Simulation summary

Within r²SCAN, Sr2MgSn [No. 225] is found to have a Sn 5s PDOS per atom integrated over occupied states of 1.7, an occupied Sn 5s band center relative to the Fermi level of -7.30 eV, a Sn 5p PDOS per atom integrated over occupied states of 4.2 and an occupied Sn 5p band center relative to the Fermi level of -1.86 eV. CsUO3Br [No. 11] was studied in r2SCAN+rVV10, where its O 2p PDOS per atom integrated over occupied states equals 4.4, its oxygen 2p band centre (filled states only, valence band top at zero) equals -2.55 eV, its Br 4p PDOS per atom integrated over occupied states equals 5.4 and its bromine 4p band centre (filled states only, valence band top at zero) equals -1.15 eV. C14H14N2O6Sn [No. 15] was studied in r2SCAN+rVV10, where its N 2p PDOS per atom integrated over occupied states equals 3.5, its nitrogen 2p band centre (filled states only, valence band top at zero) equals -4.18 eV, its H 1s PDOS per atom integrated over occupied states equals 0.7, its hydrogen 1s band centre (filled states only, valence band top at zero) equals -6.03 eV, its Sn 5s PDOS per atom integrated over occupied states equals 1.0 and its tin 5s band centre (filled states only, valence band top at zero) equals -6.38 eV. La2Ni3PtSn4 [No. 115] was studied in r²SCAN, where its La 5d PDOS per atom integrated over occupied states equals 2.2, its occupied La 5d band center relative to the Fermi level equals -2.40 eV, its La 4f PDOS per atom integrated over occupied states equals 0.2, its occupied La 4f band center relative to the Fermi level equals -1.70 eV, its Ni 3d PDOS per atom integrated over occupied states equals 8.9 and its occupied Ni 3d band center relative to the Fermi level equals -1.72 eV. Within r²SCAN, BaPt2Ge [No. 59] is found to have a Ba 5p PDOS per atom integrated over occupied states of 6.0, an occupied Ba 5p band center relative to the Fermi level of -13.91 eV, a Pt 5d PDOS per atom integrated over occupied states of 9.2, an occupied Pt 5d band center relative to the Fermi level of -3.48 eV, a Ge 4s PDOS per atom integrated over occupied states of 1.5 and an occupied Ge 4s band center relative to the Fermi level of -9.43 eV. FrCm(SO4)2 [No. 147] was studied in r²SCAN, where its O 2p PDOS per atom integrated over occupied states equals 4.9 and its oxygen 2p band centre (filled states only, valence band top at zero) equals -3.07 eV. Within r²SCAN, Mg17IrAl11 [Cm] is found to have an Ir 5d PDOS per atom integrated over occupied states of 8.5, an occupied Ir 5d band center relative to the Fermi level of -2.84 eV, an Al 3p PDOS per atom integrated over occupied states of 3.1 and an occupied Al 3p band center relative to the Fermi level of -3.20 eV. Ag3PS4 (silver thiophosphate) [No. 218] was studied in r²SCAN, where its Ag 4d PDOS per atom integrated over occupied states equals 9.9, its silver 4d band centre (filled states only, valence band top at zero) equals -3.64 eV, its P 3p PDOS per atom integrated over occupied states equals 2.8, its S 3p PDOS per atom integrated over occupied states equals 4.7 and its sulfur 3p band centre (filled states only, valence band top at zero) equals -3.81 eV. Ru2VIn [No. 123] was studied in r²SCAN, where its Ru 4d PDOS per atom integrated over occupied states equals 7.4, its occupied Ru 4d band center relative to the Fermi level equals -2.98 eV, its V 3d PDOS per atom integrated over occupied states equals 3.7, its occupied V 3d band center relative to the Fermi level equals -3.08 eV, its In 5s PDOS per atom integrated over occupied states equals 1.0 and its occupied In 5s band center relative to the Fermi level equals -7.20 eV. Ce3PdPt2TlPb2 [No. 38] was studied in r²SCAN, where its Ce 5d PDOS per atom integrated over occupied states equals 2.1, its occupied Ce 5d band center relative to the Fermi level equals -2.59 eV, its Ce 4f PDOS per atom integrated over occupied states equals 1.2, its occupied Ce 4f band center relative to the Fermi level equals -0.31 eV, its Pd 4d PDOS per atom integrated over occupied states equals 9.2 and its occupied Pd 4d band center relative to the Fermi level equals -3.29 eV. Within r²SCAN, YPdPtAl [P-6m2] is found to have an Al 3p PDOS per atom integrated over occupied states of 2.2 and an occupied Al 3p band center relative to the Fermi level of -3.32 eV. Within r2SCAN+rVV10, TlAgTcBr6 [No. 149] is found to have a Tl 6s PDOS per atom integrated over occupied states of 1.9, a thallium 6s band centre (filled states only, valence band top at zero) of -4.01 eV, a Tl 6p PDOS per atom integrated over occupied states of 0.8, an Ag 4d PDOS per atom integrated over occupied states of 9.9, a silver 4d band centre (filled states only, valence band top at zero) of -2.20 eV and a Tc 4d PDOS per atom integrated over occupied states of 5.3. Within r2SCAN+rVV10, Rb2AgInCl6 [No. 148] is found to have a Rb 4p PDOS per atom integrated over occupied states of 6.0, a rubidium 4p band centre (filled states only, valence band top at zero) of -9.56 eV, an Ag 4d PDOS per atom integrated over occupied states of 9.9, a silver 4d band centre (filled states only, valence band top at zero) of -1.87 eV, an In 5s PDOS per atom integrated over occupied states of 0.8 and an indium 5s band centre (filled states only, valence band top at zero) of -7.13 eV. Eu3SiO6 [No. 36] was studied in r²SCAN, where its O 2p PDOS per atom integrated over occupied states equals 4.9 and its occupied O 2p band center relative to the Fermi level equals -4.02 eV. Within r2SCAN+rVV10, La2Ag5Cl12 [No. 2] is found to have an Ag 4d PDOS per atom integrated over occupied states of 9.8, an occupied Ag 4d band center relative to the Fermi level of -2.33 eV, a La 5d PDOS per atom integrated over occupied states of 1.5, a La 4f PDOS per atom integrated over occupied states of 0.2, an occupied La 4f band center relative to the Fermi level of -2.31 eV and a Cl 3p PDOS per atom integrated over occupied states of 5.5. Within r²SCAN, Co3Ge2 [No. 187] is found to have a Co 3d PDOS per atom integrated over occupied states of 7.9, an occupied Co 3d band center relative to the Fermi level of -2.23 eV, a Ge 4s PDOS per atom integrated over occupied states of 1.5, an occupied Ge 4s band center relative to the Fermi level of -9.40 eV, a Ge 4p PDOS per atom integrated over occupied states of 3.0 and an occupied Ge 4p band center relative to the Fermi level of -4.09 eV.